Computed values

crystal, system, theory, remark, initial-state In 1s binding-energy shift (relative to its element's mean in the defect-free film) [eV], initial-state In 1s binding-energy shift (relative to the same atom without the defect) [eV]
amorphous InGaZnO4, "In atom (bonded to 5 O; 3.88 Å from the defect) at an O vacancy holding two H (charge 0; as two H on metals; the missing O was bonded to 1 In, 1 Ga and 1 Zn; nearest metals Ga at 1.8 Å, Zn at 2.2 Å, In at 2.3 Å, Zn at 2.8 Å and Ga at 3.6 Å)", r²SCAN, not checked against measurements; a learned potential made the glass; includes a lasting rearrangement of the glass; with the core hole its sign may differ, 0.27, -0.12